Calculated properties

Task: estimate the MGGAC result for pyrite-type GeN2 (Pa-3) (remark: doubtful).
Answer: direction-averaged hole mass m<sub>h</sub> (harmonic mean) 0.507 m_e

Task: estimate the v2-sregTM result for platinum telluride (PtTe<sub>2</sub>) (Pnma).
Answer: density of states N(E) averaged over approximately E<sub>F</sub> ± 0.4 eV 0.397 states/eV per atom

Q: What does r²SCAN give for V<sub>5</sub>C<sub>3</sub>P<sub>2</sub> (R-3m)?
A: The mean atomic volume is 10.6 A^3/atom.

Q: What does HSE06 give for Ge<sub>2</sub>SbTe<sub>2</sub>Se (Pm)?
A: The density of states N(E) averaged over approximately E<sub>F</sub> ± 0.4 eV is 0.186 states/eV per atom.